DFT results

* Ba5Bi2OSe in P4/mmm: SCAN volume 37.8 Å³/atom
* Ta2WVTe8 in P3m1, +1.6% (0001) biaxial strain: r2SCAN+rVV10 volume 27.4 Å³/atom
* ordered CsBaAs0.5Sb0.5 in P4mm: r2SCAN (remark: without LO-TO splitting) highest zone-center phonon 116 cm-1
* Mg2ZnAs2 in Ibam, +3% uniaxial strain along [001]: PET-OMAD-S (machine-learned potential) energy relative to the unstrained cell 2.928 meV/atom, uniaxial stress, positive in tension 1.584 GPa
* ordered PbSe0.5Te0.5, nanosheet: LDA hole mass (harmonic mean over directions) 0.130 m_e
* SrGeP2O8 in C2/m, -2.4% (001) biaxial strain: HSE06 calculated band gap 6.79 eV
* YPd5Se in P4/mmm: BEEF-vdW volume 18.1 Å³/atom
* GeSb3 in R-3m, same cell size and shape as SnSb3: r2SCAN mean distance to the nearest neighbour 2.783 Å, mean distance from the Ge site to its 6 nearest neighbours 3.152 Å
* TaAu3 in I4/mmm: r2SCAN+SOC volume 17.1 Å³/atom
* LiBi2NbO6 in P21/c: HSE06 electron effective mass 0.68 m_e
* Pb6S2SeTe3 in C2/m, +0.75% (001) biaxial strain: HSE06 calculated smallest direct gap 1.075 eV, median energy of the optical transitions 2.782 eV
* NbPt2Se6 in C2/m: rev-vdW-DF2 density of states within about 0.2 eV of the Fermi level 0.574 states/eV per atom
* SrBi2NbO6 in R3: HSE06 density of states within about 0.2 eV of the Fermi level 0.178 states/eV per atom
* W2Ru in P-3m1: rVV10 (remark: doubtful: it includes the strain energy of another functional's geometry) formation energy 0.24 eV/atom
* COSe in R3m, (10-10) in-plane biaxial strain of +4.5%, no out-of-plane cell relaxation: rVV10 energy relative to the unstrained cell 6.063 meV/atom, mean in-plane stress, positive in tension 0.782 GPa
* MgAg2SiSe4 in I-42m: PET-OMat-S (machine-learned potential) (remark: without LO-TO splitting) highest zone-center phonon 393 cm-1
* Re3Cr2 in P4/mmm: PET-OMat-S (machine-learned potential) shear modulus (Hill average) 106.0 GPa, Young's modulus (Hill average) 284.1 GPa, elastic constant C11 413.4 GPa, elastic constant C12 224.5 GPa, elastic constant C13 257.4 GPa, elastic constant C33 369.0 GPa
* KBe4As3 in P4/mmm: PBEsol electron effective mass 0.39 m_e
* Ruddlesden-Popper Ba2ZrO4 in I4/mmm, +1% uniaxial strain along [001]: PET-MAD-S 1.6 (machine-learned potential) energy relative to the unstrained cell 0.835 meV/atom, uniaxial stress, positive in tension 1.565 GPa
* 2H-tantalum disulfide: r2SCAN+rVV10 density of states within about 0.2 eV of the Fermi level 0.755 states/eV per atom
* Au2InPd7Sn2 in Cm, under an applied pressure of 5 GPa: PBEsol volume 15.9 Å³/atom
* Ti5In2 in C2/m, -3% uniaxial strain along [001]: r2SCAN longest distance from Ti to its first shell of neighbours 3.203 Å, mean transverse strain 1.121 %
* SrPdF6 in R-3: SevenNet-l3i5 (machine-learned potential) (remark: without LO-TO splitting) highest zone-center phonon 578 cm-1
* TiVO3 in Pm-3m: PET-OMat-S (machine-learned potential) (remark: not the ground state) volume 11.1 Å³/atom